Computed values

Formula & System & Theory & Remark & Minimum segregation energy over all sites, relative to a substitutional site in bulk RhAl (negative if bound) [eV] \\
\hline
RhAl (CsCl prototype), Σ3 (111)[1-10] symmetric tilt grain boundary, S on Al site & solute concentration at the boundary of 1 atom/0.61 nm² & RPBE & not checked against measurements & -1.76 \\